[DFT-r2SCAN] V5As2Se2 (C2/m): largest atomic moment = 1.44 μB, magnetisation = 0.00 T, size of the spin polarisation at Fermi level = 0.00 %
[DFT-r2SCAN] Ba6ZnSnO2 (Pmma), (0 1 0) surface plane (remark: on the Ba side of (010), with the saddle 0.23 eV below the gas): barrier to splitting gaseous NH3 in r2SCAN = 0.00 eV
[a search for hops corrected in HSE06 (with a learned potential, which alone relaxed some or all structures)] bunsenite (NiO), ion: O, by: vacancy, directions: 1 (remark: here with no correction for the supercell's size): migration barrier for O by vacancies along the easiest path, by HSE06 = 2.68 eV
[DFT-r2SCAN] Nb2S3 (P-6m2): largest atomic moment = 0.42 μB, magnetisation = 0.00 T, size of the spin polarisation at Fermi level = 0.00 %, lead of parallel spins over the best other order = -12 meV per magnetic atom
[DFT-r2SCAN] ScHf4N5 (I4/m), (1 0 0) surface plane: surface energy = 2.1 J/m2
[RPBE] chalcopyrite ZnSnSb2, (1 1 0) surface plane (remark: on (110), C nearest to Sn, O to Sb and Zn): energy of CO2's fragments side by side in RPBE = 1.55 eV
[DFT-r2SCAN] cubic SrMoO3 (Pm-3m): formation energy = -2.6 eV/atom; vs observed: formation enthalpy = -295.6 kcal/mol (298 K)
[DFT-r2SCAN] Ba8MgMn3O12 (Pm), (0 1 1) surface plane (remark: on the MgMnO2 side of (011), next to Ba and O): energy of H2's fragments side by side in r2SCAN = -0.43 eV